Ge2SeTe (Cm) (Cm order with 56% unlike pairs) was studied in DFT-r2SCAN, where its relative energy taking the Cm atomic ordering with 39% unlike-species pairs as zero equals -3.136 meV/atom.
Within PET-OMat-S (machine-learned potential), monoclinic In₂SeS (Cm) (remark: doubtful: it includes the strain energy of another functional's geometry) is found to have a relative energy taking the Cm atomic ordering with 39% unlike-species pairs as zero of 3.653 meV/atom.